Sr2PtNi3Sb4 in P-4m2, neutral Ni vacancy (4-fold site), 30-atom cell | DFT-PBEsol | DOS near EF (about ±0.4 eV): 0.526 states/eV per atom
hexagonal Cu3Al in P63/mmc, (10-10) face, 8.9-Å-thick slab | HSE12s | DOS near EF (about ±0.2 eV): 0.225 states/eV per atom
Ag2PbBr4 in C2/m, (010) surface, 11.2 Å film | DFT-r2SCAN (remark: doubtful: it includes the strain energy of another functional's geometry) | surface energy σ: 0.18 J/m²
trigonal Pd2Ga2Al in P-3m1 | DFT-r2SCAN | cell parameter a: 4.233 Å | cell parameter along the c axis: 5.161 Å | mass per unit volume: 7.864 g/cc | average nearest-neighbor distance ⟨dNN⟩: 2.534 Å | min. internuclear distance: 2.526 Å
MnRh5In4 in P4/mmm, (101) surface, 6.2 Å film | DFT-r2SCAN | workfunction: 3.88 eV
hexagonal ZrCu5 in P6/mmm, neutral Cu vacancy defect (Vac_Cu) (8-fold site), supercell size: 36 atoms, chemical potential limit: Cu-rich | DFT-PBEsol | defect formation energy: 0.88 eV
W2B in I4/mcm, P substituting for B, 1 in 8 | vdW-DF3-opt2 | DOS near EF (about ±0.4 eV): 0.568 states/eV per atom
triclinic vanadium(IV) oxide in P-1, (010) face, 10.0-Å-thick slab | DFT-r2SCAN | total magnetic moment per atom: 0.33 μB/atom
monoclinic TiMo2S3Se3 in Cm, free-standing 2D crystal, number of layers: 2 | HSE06+D3 | theoretical band gap: 0.75 eV
tetragonal MoMnNi14 in P4/mmm | DFT-r2SCAN | DOS near EF (about ±0.4 eV): 1.020 states/eV per atom | spin polarisation of the electronic states near the Fermi level: -51.25 % | maximum site-projected spin moment: 3.772 μB
monoclinic RhCuSe4 in P2/m, (100) face, 14.4-Å-thick slab | DFT-r2SCAN | DOS near EF (about ±0.2 eV): 0.548 states/eV per atom
rhombohedral Cd5HgSbSe5 in R3, middle impurity pair | DFT-r2SCAN | cell parameter a: 7.558 Å | cell parameter along the c axis: 43.48 Å | d_min(Sb–Sb): 7.009 Å
monoclinic Ag3PTe2S2 in Pc | PBEsol+D3 | electron effective mass m*: 0.18 m0
monoclinic PbGeSe3 in P2/m | rev-vdW-DF2 | average nearest-neighbor distance around Ge (CN = 6): 2.788 Å | average nearest-neighbor distance around Pb (CN = 6): 2.956 Å
tetragonal TaRh2 in I41/amd | DFT-r2SCAN | formation energy: -0.63 eV/atom
Ga7As5Sb2 in Imm2, neutral As vacancy (site 1 of 3), 28-atom cell | DFT-HSE06 | theoretical occupied-unoccupied gap: 0.000 eV